Computed values

[DFT (LDA)] vanadium aluminium carbide MAX phase (remark: the same as without the splitting, since it is a metal in LDA): highest Γ-point phonon frequency including LO-TO splitting = 736 cm-1
[rev-vdW-DF2] rhombohedral Sn₄As₃ (space group R3̄m) (remark: the same as without the splitting, since it is a metal in rev-vdW-DF2): highest Γ-point phonon frequency including LO-TO splitting = 164 cm-1
[HSEsol] diamond (carbon): highest Γ-point phonon frequency including LO-TO splitting = 1382 cm-1; vs experiment: zone-centre LO phonon 1332 cm⁻¹ (diamond)
[r²SCAN+rVV10] rocksalt ytterbium monotelluride (remark: the same as without the splitting, since it is a metal in r²SCAN+rVV10): highest Γ-point phonon frequency including LO-TO splitting = 123 cm-1; vs experiment: zone-centre LO phonon 145 cm⁻¹ (IR)
[DFT-PBEsol] CABB double perovskite: highest Γ-point phonon frequency including LO-TO splitting = 176 cm-1
[DFT (r2SCAN)] rock-salt NaCl (space group Fm-3m): highest Γ-point phonon frequency including LO-TO splitting = 262 cm-1, long-wavelength LO phonon frequency ω_LO = 262 cm-1; vs experiment: zone-centre LO phonon 260 cm⁻¹ (at 77 or 295 K)
[r²SCANh] delafossite copper indium oxide (space group R3̄m): highest Γ-point phonon frequency including LO-TO splitting = 731 cm-1
[HSEsol] orthorhombic palladium diselenide: highest Γ-point phonon frequency including LO-TO splitting = 288 cm-1
[RPBE] Ta₄AlC₃ MAX phase (remark: the same as without the splitting, since it is a metal in RPBE): highest Γ-point phonon frequency including LO-TO splitting = 693 cm-1
[PBEsol, harmonic, on the crystal relaxed again in that] cryolite-type potassium hexafluoroyttrate (space group P2₁/c): highest Γ-point phonon frequency including LO-TO splitting = 463 cm-1
[DFT (r2SCAN)] K2SO4 (space group Pnma): highest Γ-point phonon frequency including LO-TO splitting = 1175 cm-1
[DFT (r2SCAN)] monoclinic potassium lead chloride (KPb₂Cl₅) (space group P2₁/c) (remark: it relaxed far from the starting structure): highest Γ-point phonon frequency including LO-TO splitting = 227 cm-1
[PBEsol, harmonic, on the crystal relaxed again in that] SbSeI (space group Pnma): highest Γ-point phonon frequency including LO-TO splitting = 211 cm-1
[DFT (LDA)] spinel ZFO (remark: the same as without the splitting, since it is a metal in LDA): highest Γ-point phonon frequency including LO-TO splitting = 711 cm-1
[revPBE+D3] scheelite calcium tungsten oxide: highest Γ-point phonon frequency including LO-TO splitting = 899 cm-1
[HSEsol] scheelite-type barium tungsten oxide: highest Γ-point phonon frequency including LO-TO splitting = 969 cm-1